Crystal; Space group; Case; Functional; Remark; ΔH_f [eV atom⁻¹]
Ga4AsSb3; I-42m, tetragonal; -; HSE06; -; -0.29
TiV2NbO8; C222; -; r2SCAN; -; -2.90
Hg2SeTe; Cm, monoclinic; -; r2SCAN; -; -0.21
LiHg2InS4; Pmn2_1, orthorhombic; -; PBEsol; -; -0.58
Al4P3Bi; I-42m, tetragonal; -; PET-OMAD-S (machine-learned potential); -; -0.34
Ti4VGe3; I4/mcm, tetragonal; -; PET-OMAD-S (machine-learned potential); -; -0.71
Mg4NiRhRu2Sb4; I222, orthorhombic; -; HSE06; doubtful: it includes the strain energy of another functional's geometry; -0.50
Sr2CaPBi; P4/mmm, tetragonal; -; PBEsol; -; -0.94
In2PAs; P-3m1, trigonal; -; HSE06; doubtful: it includes the strain energy of another functional's geometry; 0.00
HfZr2VN4; C2, monoclinic; ferromagnetic configuration; r2SCAN+rVV10; doubtful: it includes the strain energy of another functional's geometry; -1.83
Zr6AgAu; Pm-3, cubic; -; MS2; doubtful: it includes the strain energy of another functional's geometry; -0.21
Sc5Pt4Si; P4/mmm, tetragonal; -; r2SCAN+rVV10; doubtful: it includes the strain energy of another functional's geometry; -1.15
SmCoGe; P4/nmm, tetragonal; -; N12; doubtful: it includes the strain energy of another functional's geometry; -0.60
Ba2CaMoO6; C2/m, monoclinic; -; r2SCAN; -; -2.99
ZnMoN2; P-6m2, hexagonal; -; r2SCAN; -; -0.07
Mn2Ni3AlS8; R-3m, rhombohedral; -; r2SCAN; -; -0.76
Ba2ZnAl; Imm2, orthorhombic; -; SCAN+rVV10; doubtful: it includes the strain energy of another functional's geometry; -0.19
C2N4O4Se3; C2/c, monoclinic; -; LDA; doubtful: it includes the strain energy of another functional's geometry; 0.13
Ta5TiGa2C2; Amm2, orthorhombic; -; AM05; doubtful: it includes the strain energy of another functional's geometry; -0.57
Ge2Te2Se; Cmc21; -; HSE06; doubtful: it includes the strain energy of another functional's geometry; -0.02
Cd2NF; Fd-3m, cubic; -; HSE06; doubtful: it includes the strain energy of another functional's geometry; -0.43
Sc2Au2Zn3; C2/m, monoclinic; -; LDA; doubtful: it includes the strain energy of another functional's geometry; -0.53
Nd3Pt2In3; P-62m, hexagonal; -; PBEsol; -; -0.81
NaAu3GeTe4; P-43m; -; PBEsol; -; 0.03
CsInTlBi; R3m, rhombohedral; -; r2SCAN; -; -0.22
CrSb3Se6S2; C2/m; -; mBEEF; doubtful: it includes the strain energy of another functional's geometry; -0.26
Bi2AsTe; R-3m, rhombohedral; -; r2SCAN; -; -0.02
Cu2MgSnS2Se2; C2, monoclinic; -; PET-OMAD-S (machine-learned potential); -; -0.56
In2Sb2Al3As7; R3m; -; PBEsol; -; -0.06
CuPo; F-43m, cubic; -; r2SCAN; -; 0.16
Ga8Te5Se3; Pm; Pm order with 19% unlike pairs; PBEsol+D3(BJ); doubtful: it includes the strain energy of another functional's geometry; -0.33
Cd4SSe2Te; P-4m2; -; PBEsol+D3(BJ); doubtful: it includes the strain energy of another functional's geometry; -0.44